ordered In₀.₇₅Ga₀.₂₅Se₀.₇₅S₀.₂₅, two-dimensional (2D) nanosheet by DFT (r2SCAN) (remark: doubtful) => electron affinity 4.3 eV
ordered In₀.₅Ga₀.₅S₀.₅Se₀.₅, two-dimensional (2D) nanosheet, +1.5% biaxial strain in its plane by HSE06@PBE => electron affinity 4.3 eV
Bi₂SnTe₄, two-dimensional (2D) nanosheet by DFT-PBEsol => electron affinity 4.4 eV
PtSSe, two-dimensional (2D) nanosheet by DFT-PBEsol (remark: doubtful) => electron affinity 4.8 eV
BiSbTe₃, two-dimensional (2D) nanosheet by DFT-PBEsol => electron affinity 4.4 eV
indium(II) telluride, two-dimensional (2D) nanosheet, on the lattice of InSe by DFT (r2SCAN) => electron affinity 3.6 eV
GaTe, sheet, -0.5% biaxial strain in its plane by DFT-PBEsol => electron affinity 3.5 eV
Ge₂SbAlS₅, two-dimensional (2D) nanosheet by DFT-PBE (remark: doubtful) => electron affinity 4.1 eV
ordered ZrAsCl₀.₅Br₀.₅, two-dimensional (2D) nanosheet by DFT (LDA) (remark: doubtful) => electron affinity 4.0 eV
stannous selenide, two-dimensional (2D) nanosheet, +2.4% biaxial strain in its plane by DFT (LDA) => electron affinity 3.9 eV
ZrSSe, sheet by DFT (LDA) => electron affinity 5.4 eV
AlIn4GaTe3Se3, sheet, +1.5% biaxial strain in its plane by HSE06@PBE (remark: doubtful) => electron affinity 3.9 eV
TiHf₂S₆, two-dimensional (2D) nanosheet by DFT-PBE => electron affinity 5.8 eV
Sc₂Se₂Te, two-dimensional (2D) nanosheet by DFT-PBE (remark: doubtful) => electron affinity 4.9 eV
SnGeRhVTe6, sheet, +1.2% biaxial strain in its plane by DFT-PBE (remark: doubtful) => electron affinity 4.8 eV
ordered Hf₀.₅Zr₀.₅SSe, two-dimensional (2D) nanosheet, +1% biaxial strain in its plane by DFT-PBE (remark: doubtful) => electron affinity 5.1 eV
HSnPO₃, two-dimensional (2D) nanosheet, +2.25% uniaxial strain in its plane, at right angles to a shortest lattice vector, other dimensions held by HSE06@PBE => electron affinity 1.6 eV
GeBiSbTe4, sheet, -2% biaxial strain in its plane by hybrid DFT (HSE06) (remark: doubtful) => electron affinity 4.0 eV
aurous bromide, two-dimensional (2D) nanosheet, +6% uniaxial strain in its plane, at right angles to a shortest lattice vector by TPSS => electron affinity 3.3 eV
VSSe, two-dimensional (2D) nanosheet by DFT (r2SCAN) => electron affinity 5.5 eV
ordered In₀.₅Ga₀.₅Te, two-dimensional (2D) nanosheet by HSE06@PBE => electron affinity 4.0 eV
germanium(II) sulfide, two-dimensional (2D) nanosheet, -1.2% biaxial strain in its plane by PBE0@PBE => electron affinity 2.8 eV
ordered SnSe₀.₅S₀.₅, two-dimensional (2D) nanosheet by rev-vdW-DF2 => electron affinity 3.4 eV
ZnSnSe₂, two-dimensional (2D) nanosheet by DFT (LDA) (remark: doubtful) => electron affinity 4.0 eV
ordered Sn₀.₅Ge₀.₅Se₁.₂₅S₀.₇₅, two-dimensional (2D) nanosheet by DFT-PBE (remark: doubtful) => electron affinity 5.4 eV
ordered W₀.₅Mo₀.₅Se₂, two-dimensional (2D) nanosheet by DFT-PBE => electron affinity 3.8 eV
ordered In₀.₅Ga₀.₅S, two-dimensional (2D) nanosheet, -1.5% biaxial strain in its plane by PW91 (remark: doubtful) => electron affinity 4.2 eV
SnSSe, sheet, -1.6% biaxial strain in its plane by r2SCAN+rVV10 (remark: doubtful) => electron affinity 5.2 eV
ordered Sb₂Se₁.₅Te₁.₅, two-dimensional (2D) nanosheet by DFT (r2SCAN) (remark: doubtful) => electron affinity 4.3 eV
Bi₅SbS₉, two-dimensional (2D) nanosheet by DFT (LDA) => electron affinity 5.6 eV
plumbous oxide, two-dimensional (2D) nanosheet by PW91 => electron affinity 2.1 eV
ordered InTe₀.₅Se₀.₅, two-dimensional (2D) nanosheet, -1% uniaxial strain in its plane, at right angles to a shortest lattice vector by DFT (LDA) (remark: doubtful) => electron affinity 4.3 eV